First-principles data

CH3CHC adsorbate on Rh(111)
functional: optB88-vdW//rev-vdW-DF2
remark: the same calculation in rev-vdW-DF2 missed its lab check
ΔE_form (ref. CH4(g) and H2(g)): 2.03 eV

reaction (CF3)2CO(g) + e⁻ → CF3CO⁺(g) + CF3⁻(g) + e⁻, parent molecule: hexafluoroacetone
functional: r²SCAN-D4//ωB97X-D3(BJ)
remark: not checked against measurements
minimum energy thermochemically required for the reaction at 0 K: 10.45 eV

a free-standing (010) film of 6 cation layers cut from polar orthorhombic (Pca21) Hf0.5Zr0.5O2, polar axis c, Hf and Zr in alternate planes, with 1 HF taken up on each face per 27 Å² cell
functional: LDA on r²SCAN+rVV10 geometries
remark: not checked against measurements; sensitive to the arrangement of H
abs. face-to-face vacuum-level offset: 0.00 eV

Si52N56H16 model of Si-rich a-SiN:H with 13% hydrogen content, reaction Si-Si + H2O → Si-OH + H-Si of one molecule with one Si-Si bond, reaction at one typical bond 2.34 Å long, with 3 N and 1 Si around the attacked silicon and 2 N and 2 Si around the outgoing one, whose remaining bonds lie 98°, 118° and 121° from the reacting bond
functional: transition-state theory on r²SCAN+rVV10
remark: not checked against measurements; the glass is a bond-switching model; leaves out any barrier to the bond's final parting; no tunnelling or back reaction
log10 of the pre-exponential factor in s⁻¹ at 25 °C, including the zero-point contribution: 15.5
log10 of the first-order rate constant in s⁻¹ at 400 °C for a molecule adjacent to the bond: 6.6
log10 of the reaction rate per bond in s⁻¹ at 400 °C, in equilibrium with the gas at 1 bar: -7.0
log10 of the pre-exponential factor in s⁻¹ at 400 °C, including the zero-point contribution: 14.0
log10 of the first-order rate constant in s⁻¹ at 900 °C for a molecule adjacent to the bond: 9.3
log10 of the reaction rate per bond in s⁻¹ at 900 °C, in equilibrium with the gas at 1 bar: -1.8